At the PBE0-D3(BJ)//ωB97X-D3(BJ) level, the gas-phase ion-pair formation e⁻ + Rh(Me-amd)(CO)2 → Rh(Me-amd)(CO)⁻ + CO⁺ + e⁻ (Me-amd: N,N'-dimethylacetamidinato) (remark: not checked against measurements) shows a 0 K thermochemical limit for the reaction of 15.17 eV.
At the ωB97M-V//ωB97X-D3(BJ) level, the gas-phase dissociative electron attachment e⁻ + Al(SiH3)Cl2 → Al(SiH3)Cl + Cl⁻ (remark: not checked against measurements) shows a 0 K thermochemical limit for the reaction of 1.45 eV.
According to CCSD(T)//ωB97X-D3(BJ), the gas-phase dissociative ionization e⁻ + AlCl(SH) → Al(SH)⁺ + Cl + 2 e⁻ (remark: not checked against measurements) has a 0 K thermochemical limit for the reaction of 11.86 eV.
According to ωB97M-V//ωB97X-D3(BJ), F⁺ fragment ion production via e⁻ + OsO3F → OsO3 + F⁺ + 2e⁻ in the gas phase (remark: not checked against measurements) has a 0 K thermochemical limit for the reaction of 20.01 eV.